Relaxed structures from a DFT study of a Si vacancy near the interface of SiO2 on Si(111)

They can include metastable forms and reference structures, such as a clean host or a free molecule. Learned potentials proposed many of the starting structures, and made any amorphous part.

A periodic cell (H12O170Si363), relaxed in HSE06:
545
Lattice="11.5491 13.3358 0 -11.5491 13.3358 0 -0.2515 0.7446 30.4363" pbc="T T T"
Si -2.017 3.613 0.567
Si -2.015 16.951 0.555
Si -0.12 0.27 0.704
Si 1.946 3.448 0.745
Si 0.016 6.896 0.726
Si 3.74 6.93 0.725
Si -5.973 10.32 0.717
Si -1.982 10.252 0.681
Si 1.833 10.278 0.743
Si 5.588 10.329 0.699
Si -3.964 13.54 0.65
Si 7.593 13.536 0.664
Si -0.122 13.616 0.707
Si 0.011 20.229 0.744
Si -1.979 23.584 0.692
Si -7.785 13.721 0.792
Si 3.765 13.726 0.805
Si 1.946 16.786 0.762
Si -5.889 16.928 0.833
Si 5.661 16.928 0.844
Si -3.944 20.184 0.85
Si 3.743 20.265 0.751
Si 1.832 23.6 0.755
Si -3.939 6.845 0.857
Si -0.099 2.498 1.444
Si -3.979 9.159 1.359
Si 7.574 9.16 1.368
Si -3.912 15.796 1.399
Si 7.637 15.795 1.412
Si 1.884 5.717 1.479
Si -1.946 5.798 1.489
Si -0.075 9.132 1.496
Si 3.737 9.148 1.526
Si -9.712 12.512 1.453
Si -5.893 12.515 1.513
Si -2.027 12.471 1.471
Si 1.836 12.521 1.458
Si 5.659 12.518 1.519
Si 9.527 12.466 1.483
Si -0.102 15.841 1.457
Si -1.953 19.131 1.49
Si 1.882 19.054 1.5
Si -0.075 22.461 1.517
Si -7.824 9.138 1.565
Si 5.651 19.149 1.591
Si -5.903 19.151 1.575
Si -7.743 15.831 1.762
Si 3.808 15.834 1.778
Si -0.095 2.485 3.822
Si -1.981 5.796 3.844
Si 1.85 5.773 3.843
Si -3.961 9.146 3.758
Si -0.099 9.141 3.845
Si 7.599 9.146 3.773
Si -9.722 12.486 3.825
Si -2.024 12.477 3.829
Si 1.832 12.496 3.831
Si 9.53 12.471 3.84
Si -3.924 15.797 3.788
Si -0.097 15.827 3.838
Si 7.63 15.8 3.8
Si -1.985 19.126 3.847
Si -7.821 9.125 3.916
Si 3.755 9.146 3.873
Si -5.884 12.482 3.865
Si 5.676 12.489 3.873
Si 1.847 19.102 3.869
Si 5.663 19.149 3.923
Si -5.888 19.153 3.907
Si -0.098 22.46 3.868
Si -7.78 15.815 4.048
Si 3.774 15.818 4.065
Si -3.925 4.692 4.606
Si -0.076 4.689 4.647
Si -5.863 8.047 4.649
Si -2.038 8.035 4.598
Si 1.825 8.015 4.608
Si 5.693 8.05 4.643
Si -7.812 11.367 4.649
Si -3.948 11.352 4.598
Si -0.093 11.375 4.615
Si 3.748 11.377 4.648
Si 7.607 11.353 4.617
Si -2.013 14.7 4.619
Si 9.541 14.696 4.619
Si -3.934 18.023 4.591
Si -2.034 21.358 4.622
Si -0.091 24.696 4.623
Si 3.755 4.716 4.719
Si -9.744 14.689 4.666
Si -5.828 14.689 4.67
Si 1.808 14.697 4.68
Si 5.729 14.695 4.687
Si -0.082 18.028 4.674
Si 3.758 18.051 4.744
Si 1.799 21.322 4.685
Si -3.947 18.027 6.947
Si -3.931 4.702 6.966
Si -0.087 4.698 6.994
Si 3.748 4.71 7.042
Si -5.872 8.04 7.003
Si -2.033 8.037 6.97
Si 1.819 8.034 6.958
Si 5.689 8.042 7
Si -3.941 11.345 6.955
Si 7.618 11.349 6.98
Si -7.81 11.354 7.006
Si -0.098 11.383 6.977
Si 3.76 11.371 7.01
Si -9.741 14.684 7.02
Si -5.851 14.679 7.01
Si -2.024 14.7 6.983
Si 1.815 14.696 7.037
Si 5.713 14.692 7.03
Si 9.536 14.696 6.981
Si -0.099 18.029 7.029
Si -2.033 21.348 7.001
Si -0.098 24.691 6.982
Si 3.754 18.044 7.071
Si 1.769 21.315 7.063
Si -5.859 16.916 7.746
Si -2.016 3.588 7.756
Si 1.823 3.581 7.785
Si -3.949 6.922 7.781
Si -0.099 6.93 7.755
Si 3.743 6.944 7.757
Si -5.865 10.261 7.774
Si -2.012 10.259 7.766
Si 1.819 10.256 7.754
Si 5.696 10.259 7.792
Si -7.797 13.58 7.786
Si -3.932 13.556 7.754
Si -0.114 13.595 7.808
Si 3.766 13.596 7.8
Si 7.63 13.566 7.783
Si 11.438 13.568 7.796
Si -2.038 16.929 7.756
Si 1.824 16.923 7.817
Si 5.707 16.928 7.774
Si -3.95 20.234 7.779
Si 3.746 20.27 7.808
Si -2.012 23.575 7.785
Si 1.809 23.56 7.775
Si -0.175 20.208 7.924
Si -2.015 3.596 10.104
Si 1.824 3.586 10.128
Si -3.957 6.93 10.146
Si -0.098 6.937 10.114
Si 3.708 6.946 10.092
Si -5.862 10.252 10.128
Si -2.003 10.269 10.131
Si 1.813 10.262 10.108
Si -3.951 13.528 10.094
Si -7.802 13.575 10.149
Si 7.624 13.566 10.133
Si -5.857 16.915 10.083
Si -2.074 16.913 10.105
Si 5.715 16.93 10.116
Si -3.991 20.217 10.145
Si 1.797 23.536 10.126
Si 5.711 10.248 10.152
Si -0.121 13.613 10.169
Si 3.77 13.6 10.166
Si 11.434 13.564 10.152
Si 1.822 16.934 10.164
Si 3.726 20.259 10.15
Si -2.004 23.568 10.152
Si -0.264 20.149 10.363
Si -3.951 15.737 10.833
Si -0.107 2.471 10.886
Si -2.011 5.824 10.888
Si 1.82 5.814 10.9
Si -0.095 9.146 10.942
Si -3.922 9.165 10.917
Si 3.749 9.165 10.869
Si -9.736 12.428 10.892
Si -5.868 12.463 10.925
Si 1.818 12.483 10.89
Si 5.704 12.469 10.942
Si -7.778 15.832 10.871
Si 7.634 15.794 10.89
Si -0.138 15.863 10.915
Si 3.786 15.853 10.902
Si -5.951 19.142 10.853
Si 5.658 19.141 10.924
Si -3.909 22.44 10.937
Si 3.756 22.485 10.892
Si -2.035 12.483 10.959
Si 9.519 12.452 10.969
Si 1.803 19.149 10.966
Si -0.117 22.424 10.993
Si -2.303 18.975 11.235
Si -0.086 2.486 13.226
Si -1.956 5.843 13.233
Si -7.723 9.203 13.229
Si 3.782 9.189 13.202
Si -9.711 12.437 13.236
Si 1.806 12.543 13.23
Si 7.661 15.798 13.235
Si -7.742 15.88 13.212
Si -3.885 15.861 13.161
Si 3.822 15.885 13.246
Si -5.846 19.14 13.19
Si 1.891 5.832 13.257
Si -3.875 9.197 13.276
Si -0.076 9.16 13.317
Si 5.75 12.433 13.303
Si -5.818 12.527 13.285
Si -2.03 12.547 13.327
Si 9.518 12.464 13.34
Si -0.179 16.091 13.251
Si 1.888 19.208 13.314
Si 5.691 19.151 13.281
Si -3.751 22.301 13.291
Si -0.045 22.446 13.358
Si -3.685 18.191 13.502
Si -9.665 14.706 13.829
Si 1.809 14.853 13.825
Si -3.877 4.701 13.934
Si 5.729 8.043 13.901
Si -0.036 4.707 14.021
Si -5.809 8.068 13.95
Si 1.895 8.054 14.038
Si -7.747 11.404 14.036
Si 3.756 11.406 14.01
Si 5.733 14.71 14.024
Si -5.813 14.79 13.981
Si -2.008 8.031 14.127
Si -0.111 11.412 14.057
Si 9.572 14.714 14.112
Si -1.982 14.811 14.09
Si -7.752 18.068 14.145
Si -0.2 18.443 14.067
Si 1.957 21.425 14.07
Si -0.105 24.697 14.09
Si 7.66 11.236 14.169
Si -3.935 11.396 14.175
Si 3.778 18.073 14.208
Si -1.775 21.046 14.175
Si -3.724 18.121 15.951
Si -9.597 14.703 16.109
Si 1.936 14.726 16.098
Si -3.83 4.677 16.246
Si 5.727 8.066 16.213
Si -5.82 8.073 16.264
Si -5.782 14.802 16.313
Si 0.016 4.728 16.368
Si 1.908 8.062 16.39
Si -7.771 11.395 16.385
Si -0.161 11.402 16.414
Si 3.752 11.369 16.354
Si 5.738 14.76 16.364
Si 0.035 18.134 16.368
Si 1.93 21.416 16.423
Si -0.143 24.721 16.44
Si -2.045 7.969 16.521
Si -1.931 14.815 16.483
Si 9.624 14.758 16.501
Si -1.976 21.287 16.532
Si 7.58 11.326 16.578
Si -3.974 11.372 16.592
Si -7.729 18.1 16.581
Si 3.806 18.098 16.642
Si 3.805 13.612 17
Si -7.701 13.65 17.011
Si 0.077 13.672 17.038
Si -5.633 17.067 16.973
Si 1.865 3.469 17.14
Si 1.78 10.304 17.079
Si -11.453 13.649 17.055
Si 1.849 16.82 17.142
Si -4.027 20.172 17.058
Si 1.811 23.654 17.114
Si -1.901 3.696 17.231
Si -4.07 6.81 17.154
Si -0.008 6.948 17.157
Si 5.582 10.174 17.236
Si 7.636 13.642 17.154
Si -3.905 13.688 17.154
Si 5.833 16.994 17.159
Si -1.903 17.108 17.157
Si 3.895 7.079 17.271
Si -5.952 10.19 17.272
Si -2.039 10.193 17.294
Si 0.041 20.306 17.252
Si 3.895 20.422 17.313
Si -2.023 23.516 17.299
H -7.746 13.714 18.489
H 3.717 13.658 18.477
O -10.984 13.82 18.634
O 0.557 13.835 18.616
O -5.231 17.296 18.57
O -4.559 19.845 18.607
O 1.577 3.006 18.717
O -4.614 6.482 18.7
O 1.651 10.329 18.709
O 1.527 16.371 18.716
O 1.681 23.68 18.744
O 5.276 9.867 18.848
O 7.449 13.836 18.779
O -4.101 13.882 18.78
O 6.171 17.228 18.766
O -1.83 17.353 18.797
O -1.796 3.928 18.869
O 4.183 7.46 18.876
O -6.251 9.876 18.885
O -1.998 9.973 18.939
O 4.175 20.814 18.915
O -2.003 23.279 18.942
Si 0.203 6.839 19.486
Si -10.321 14.987 19.539
Si 1.209 15.003 19.528
Si -4.91 18.555 19.549
Si 6.588 18.528 19.649
Si 0.252 20.201 19.57
Si 4.574 8.748 19.818
H 1.246 5.856 19.853
Si -6.959 8.759 19.854
O -1.256 6.289 20.029
H 1.299 19.23 19.956
O 0.64 8.298 20.098
Si 1.643 9.58 20.13
O -3.555 11.694 20.086
O 8.03 11.689 20.118
Si -3.508 13.301 20.148
O -1.211 19.639 20.083
Si -1.997 4.845 20.202
Si 8.052 13.295 20.158
O 2.552 14.466 20.247
Si -1.988 18.207 20.175
O 0.666 21.672 20.169
Si 1.674 22.95 20.175
O -1.998 13.811 20.344
O 9.551 13.841 20.346
O -8.99 14.429 20.264
Si -2.626 10.405 20.363
O -3.577 18.328 20.423
Si -2.609 23.719 20.373
O -3.588 4.938 20.457
O 3.175 9.213 20.479
O 3.204 22.582 20.526
O -6.171 18.696 20.579
O 0.158 1.925 20.712
O 0.141 15.26 20.704
O 5.339 18.724 20.674
O -5.97 8.501 21.13
O 5.564 8.516 21.101
O -3.526 9.266 21.061
O -3.528 22.593 21.069
O 1.153 10.658 21.216
O 1.189 24.043 21.249
O -1.461 10.745 21.403
O -4.345 13.818 21.392
O 7.2 13.822 21.387
Si -0.888 14.243 21.424
Si 10.662 14.258 21.431
O -1.426 24.038 21.399
O -1.389 4.181 21.521
O 4.768 14.729 21.545
O -1.415 17.468 21.472
O -6.777 14.716 21.555
Si -8.373 14.79 21.703
Si 3.172 14.814 21.689
O -0.121 12.916 21.918
O -0.153 26.254 21.939
Si 6.731 9.169 22.041
Si -0.086 11.306 22.002
Si -0.081 24.646 22.021
Si -4.798 9.164 22.055
O -8.827 16.283 22.14
O 2.726 16.308 22.132
Si -6.324 18.832 22.195
Si 5.203 18.852 22.283
Si -5.509 14.205 22.397
Si 6.036 14.22 22.387
O 1.409 6.764 22.557
O -5.221 10.616 22.624
O 6.32 10.627 22.609
O -1.5 15.122 22.645
O -4.903 19.439 22.64
O 1.395 20.166 22.613
O -4.902 6.094 22.691
O 3.96 6.408 22.686
O 10.057 15.143 22.65
O -8.901 13.767 22.849
O 2.641 13.789 22.833
Si -1.109 16.695 22.84
O 3.951 19.78 22.763
Si -1.094 3.374 22.872
H 0.629 7.171 22.932
O -6.382 17.422 22.984
H 0.637 20.61 22.993
O 5.128 17.445 23.072
O 0.429 16.814 23.221
O 0.443 3.49 23.258
O -5.953 12.964 23.294
O 5.597 12.981 23.291
O -4.405 8.399 23.446
O -4.945 15.323 23.398
O 6.602 15.346 23.378
O -4.447 21.736 23.437
Si 2.005 3.391 23.528
O 0.027 10.851 23.533
Si 1.988 16.738 23.515
Si 2.589 6.321 23.575
Si 2.567 19.682 23.622
O 0.022 24.182 23.551
Si -5.501 11.557 23.899
Si 6.049 11.569 23.887
Si -4.511 6.893 24.021
Si -4.529 20.22 23.987
O -1.856 4.024 24.121
O 2.515 4.796 24.073
Si -5.556 16.618 24.112
Si 5.993 16.611 24.147
O -1.864 17.366 24.084
O 2.464 18.147 24.076
Si -9.281 14.033 24.408
Si 2.263 14.045 24.395
O 2.325 15.635 24.645
O -3.133 19.661 24.616
O -3.122 6.322 24.651
O -10.794 13.582 24.679
O 0.751 13.593 24.673
O -9.217 15.622 24.658
O -6.728 11.048 24.81
O 4.823 11.06 24.798
O -4.329 17.398 24.784
O 7.224 17.392 24.81
O -4.22 11.74 24.883
O 7.335 11.75 24.869
H -1.691 13.1 24.892
H 9.859 13.093 24.888
O 2.382 7.149 24.967
Si 0.725 10.579 24.95
O 2.304 10.879 24.952
Si -2.907 18.096 25.044
O -5.751 19.949 25.038
O 2.383 20.483 25.027
Si 0.722 23.915 24.968
O 2.301 24.212 24.965
Si -2.904 4.755 25.073
O 5.806 19.978 25.064
O 0.589 9.015 25.27
O 3.306 13.252 25.338
O -6.556 16.24 25.323
O 0.588 22.351 25.296
O -8.238 13.245 25.354
O 5.02 16.186 25.363
Si -8 11.662 25.591
Si 3.548 11.671 25.579
Si -0.435 13.055 25.636
Si -0.438 26.39 25.639
O 0.007 11.537 26.033
O 0.004 24.875 26.049
Si 1.479 7.927 26.062
Si 1.473 21.27 26.104
Si -4.01 11.975 26.473
Si 7.535 11.977 26.463
O -2.455 4.63 26.62
O -2.454 17.971 26.593
Si -5.817 19.604 26.625
Si 5.729 19.608 26.645
O -4.011 13.542 26.849
O 0.352 7.131 26.942
O -2.612 11.29 26.914
O 8.935 11.305 26.921
O 7.509 13.541 26.852
Si -6.475 16.596 26.898
Si 5.08 16.588 26.928
O -0.572 13.948 26.962
O 10.967 13.961 26.955
O -5.76 18.044 27.025
O 5.78 18.044 27.026
O 0.344 20.469 26.97
O -4.508 7.009 27.181
O 2.474 8.579 27.161
O -7.785 11.453 27.183
O 3.764 11.461 27.172
O -4.513 20.359 27.159
O 2.466 21.923 27.203
O 4.366 6.803 27.263
O -5.185 11.278 27.305
O 6.36 11.256 27.272
O 4.363 20.138 27.287
O -7.92 16.647 27.593
O 3.629 16.648 27.609
O -5.644 15.452 27.661
O 5.914 15.469 27.723
O -0.619 3.139 27.821
O -0.915 9.366 27.792
O 8.482 15.738 27.827
O -3.085 15.76 27.822
O -0.626 16.473 27.793
O -0.924 22.706 27.803
Si -2.131 3.698 27.905
O -9.983 15.105 27.937
O 1.564 15.113 27.946
Si -2.132 17.044 27.885
Si 3.756 8.082 28.011
O -6.658 9.229 28.015
O 4.877 9.233 28.02
Si -6.54 10.835 28.018
Si 5.009 10.837 28.005
Si -4.261 14.692 27.952
Si 7.293 14.685 27.971
Si 3.761 21.422 28.034
Si -0.03 1.649 28.056
O -2.07 7.042 28.08
Si -0.633 7.78 28.063
Si -2.237 10.259 28.096
Si -0.032 14.989 28.053
O -2.083 20.384 28.086
Si -0.647 21.121 28.082
Si -2.244 23.603 28.101
O -3.483 22.567 28.246
Si -3.566 7.613 28.302
O -3.474 9.222 28.252
Si -3.58 20.959 28.293
Si -8.858 15.968 28.705
Si 2.687 15.972 28.719
O -2.332 4.422 29.344
O -2.316 17.766 29.331
O -4.28 14.09 29.448
O -0.457 1.063 29.498
O 0.006 7.608 29.53
O 3.372 7.691 29.519
O -2.082 11.08 29.474
O -6.52 11.32 29.547
O 5.061 11.341 29.528
O 7.293 14.073 29.462
O -0.465 14.422 29.501
O -0.008 20.948 29.548
O 3.387 21.04 29.545
O -2.085 24.414 29.484
O 1.991 3.811 29.59
O -8.04 14.911 29.631
O 3.506 14.914 29.645
O 1.988 17.151 29.606
O -4.246 7.212 29.692
H 1.597 10.988 29.688
O -4.262 20.558 29.683
H 1.601 24.291 29.701
H -6.302 17.683 29.789
H 5.247 17.684 29.801
